Calculated properties

formula  space group  system  functional  quadrupole splitting (QS) at the Au site [mm/s]  principal EFG component V_zz at the Au site [×10²¹ V/m²]  quadrupole asymmetry parameter for gold
Ca2Cu4AuAs3  P-4m2  197Au Mössbauer spectrum  r²SCAN  1.13  10.7  0.00